Simulation summary

Pb<sub>2</sub>SeI<sub>2</sub> (space group No. 166)
functional: r2SCAN+rVV10
density-of-states mass of the electrons: 0.34 mₑ
electron mass in the lightest direction: 0.24 mₑ
electron mass in the heaviest direction: 0.883 mₑ
electrons' distance to the next band at their edge: 1.05 eV
density-of-states mass of the holes: 0.422 mₑ
hole mass in the lightest direction: 0.367 mₑ

NaMgIn<sub>2</sub> (space group No. 129)
functional: DFT (PBEsol)
phonon-limited resistivity at 300 K along the best direction: 8.45 μΩ cm
ratio of the highest to the lowest resistivity by direction: 4.56
phonon-limited resistivity at 77 K by Ziman's formula: 2.42 μΩ cm
rise of the phonon-limited resistivity with temperature at 300 K: 0.34 % per K
Drude lifetime of the electrons at 300 K: 10.4 fs
plasma energy in PBEsol: 6.42 eV

Nb<sub>2</sub>O<sub>5</sub> (niobium(V) oxide) (space group No. 5)
functional: r2SCAN meta-GGA
hole mass in the heaviest direction: 4.43 mₑ
holes' distance to the next band at their edge: 1.10 eV
electrons' least distance to the next band, among the states near their edge: 0.89 eV
holes' least distance to the next band, among the states near their edge: 0.94 eV
complexity factor of the electrons: 2.2

CaAuSi (space group No. 194)
functional: r2SCAN meta-GGA
net magnetic moment: 0.1 μB per atom

LiIrS2 (space group P-3m1), temperature: 300
functional: Boltzmann equation in PET-MAD, on a structure that the potential relaxed and DFT didn't
mean lattice thermal conductivity at 300 K by the Boltzmann equation in a learned potential: 12.70 W/(m K)
lattice thermal conductivity in its best direction at 300 K by the Boltzmann equation in a learned potential: 17.72 W/(m K)
lattice thermal conductivity in its worst direction at 300 K by the Boltzmann equation in a learned potential: 2.68 W/(m K)
ratio of the best direction's lattice thermal conductivity to the worst's at 300 K by the Boltzmann equation in a learned potential: 6.62
mean lattice thermal conductivity with one isotope of each element at 300 K by the Boltzmann equation in a learned potential: 12.86 W/(m K)
mean width of the phonons, as a share of their frequency, at 300 K by the Boltzmann equation in a learned potential: 1.4 %

LiGe2SbTe4 (space group Cm), temperature: 300
functional: PET-OMAD, anharmonic (SCPH), static frequency at 300 K (on a structure that the potential relaxed and DFT didn't)
static frequency of the lowest optical mode at Γ at 300 K by SCPH in a learned potential: 37 cm⁻¹

LaSBr (space group Pnma)
functional: r2SCAN meta-GGA
net magnetic moment: 0.0 μB per atom

Tl<sub>3</sub>MoO<sub>4</sub>(HTeO<sub>3</sub>)·2H<sub>2</sub>O (space group No. 1)
functional: r2SCAN+rVV10
net magnetic moment: 0.0 μB per atom

RbNaP<sub>2</sub>O<sub>6</sub> (space group No. 1)
functional: DD-RSH-CAM with spin-orbit coupling
calculated excess of the least direct gap over the band gap by DD-RSH-CAM: 0.03 eV

CsZnCl<sub>3</sub> (space group No. 38)
functional: r2SCAN+rVV10
formation energy: -1.8 eV per atom

orthorhombic magnesium silicon nitride (space group No. 33)
functional: r2SCAN, of the electrons alone, at long wavelengths
refractive index: 2.019
birefringence: 0.030

Rb<sub>5</sub>Na<sub>7</sub>Lu<sub>4</sub>F<sub>24</sub> (space group No. 4)
functional: r2SCAN meta-GGA
formation energy: -3.5 eV per atom

NaCl-type yttrium phosphide
functional: DFT (PBEsol)
resistivity at 300 K: 19 μΩ cm

CsInSi<sub>2</sub>S<sub>6</sub> (space group No. 140)
functional: r2SCAN+rVV10
formation energy: -0.9 eV per atom

Pd2CuSb (space group Fm-3m)
functional: r2SCAN meta-GGA
density: 10.51 g/cm³
cohesive energy: 3.94 eV/atom
states at Fermi level: 0.517 per eV per atom

SrSiH (space group No. 166)
functional: r2SCAN meta-GGA
volume: 20 Å³ per atom